First-principles data

monoclinic Sc4YN5 [C2/m]
functional: r²SCAN
shortest interatomic contact: 2.194 Å

tetragonal HfSnO4 [I41/amd], (110)-oriented surface, thickness t = 9.6 Å
functional: r²SCAN
ionization potential (IP): 7.46 eV

tetragonal PbSnTe2 [P4/mmm], (110)-oriented surface, thickness t = 6.4 Å
functional: GGA-PBEsol
ionization potential (IP): 4.17 eV

rhombohedral CoAl [R-3m], (10-10)-oriented surface, thickness t = 3.9 Å
functional: GGA-PBEsol
workfunction: 4.36 eV

tetragonal TaRu2Al [P4/mmm]
functional: GGA-PBEsol
softest optical mode frequency at q = 0 (negative if unstable): 138.7 cm^-1

cubic ordered Si0.375Ge0.625 [P-43m], As substitutional on Si, 1/12 substitution
functional: GGA-PBEsol
substitution energy E_sub: 0.57 eV

trigonal InAl2N2P [P3m1], neutral P on the N site (next to 1 Al), 24-atom cell, μ_i = μ_i(pure element)
functional: PET-MAD-S 1.6 (machine-learned potential)
E_form: 2.06 eV

tetragonal ordered In0.75Ga0.25Bi [I-42m], (001)-oriented surface, thickness t = 4.9 Å
functional: r2SCAN+D3(BJ)
remark: doubtful: it includes the strain energy of another functional's geometry
specific surface energy: 0.29 J/m^2

tetragonal NaCuSe [P4/nmm], (100)-oriented surface, thickness t = 10.1 Å
functional: SevenNet-l3i5 (machine-learned potential)
specific surface energy: 0.29 J/m^2

D019 WIr3 [P63/mmc], (0001)-oriented surface, thickness t = 11.0 Å
functional: rev-vdW-DF2
workfunction: 5.70 eV

orthorhombic CoNiGe2 [Pmc21], (010)-oriented surface, thickness t = 11.9 Å
functional: MACE-MPA-0 (machine-learned potential)
specific surface energy: 1.83 J/m^2

monoclinic GeSiN2O [Cc], neutral native N interstitial, supercell size: 30 atoms
functional: HSE06@PBE
remark: doubtful
theoretical largest energy gap near the Fermi level: 3.449 eV